formula	space group	functional	static k value	expt.
MgF2	Pa-3	HSE06	9	MgF2 (P42/mnm): static permittivity = 5.5
Ca(SCN)<sub>2</sub>	#15	r2SCAN+rVV10	7	-
WAsSe	#166	r²SCAN	16	-
Be(N<sub>3</sub>)Br	#15	r2SCAN+rVV10	5	-
Li2ZnBr4	Pmn21	r2SCAN+rVV10	5	-
Sr3CdZn5O9	Cc	r²SCAN	10	-
LiMgBN<sub>2</sub>	#119	HSE06	5	-
BiMgO(BO<sub>3</sub>)	#62	HSE06	20	-